{"compound": "the aqueous equilibrium [Ga(H2O)6]³⁺ + C2H8N2 ⇌ [Ga(C2H8N2)(H2O)4]³⁺ + 2 H2O", "system": "ligand, in any protonation state: ethylenediamine", "method": "ωB97M-V/SMD//B3LYP-D4 with 12 explicit outer waters plus a DLPNO-CCSD(T) correction found without them", "remark": "the same calculation in ωB97M-V/SMD missed its lab check; the method's mean absolute error on like measurements is 2.3 log units; a structure keeps a stray imaginary mode", "decadic logarithm of the complexation constant at 25 °C": 14.7}
{"compound": "Cu at the symmetric [1-100] tilt grain boundary with (11-23) boundary plane in hcp Ru", "system": "substituting for Ru 0.6 Å from the boundary plane, one solute atom per 0.83 nm²", "method": "r2SCAN", "remark": "this method missed its lab check", "solute segregation energy, referenced to a substitutional site in bulk Ru (negative values favour segregation) [eV]": -0.59}